Simulation summary

At the r2SCAN level, BeZn<sub>4</sub>Se<sub>4</sub>Te [#8] shows a mean distance d<sub>avg</sub> of the 4 nearest atoms from the Be site of 2.296 Å.
At the r2SCAN level, Be<sub>2</sub>Zn<sub>2</sub>STe<sub>3</sub> [#6] shows a mean distance d<sub>avg</sub> of the 4 nearest atoms from the Be site of 2.421 Å.
At the HSE06 level, BeZn<sub>3</sub>Se<sub>2</sub>STe [#8] shows a mean distance d<sub>avg</sub> of the 4 nearest atoms from the Be site of 2.291 Å.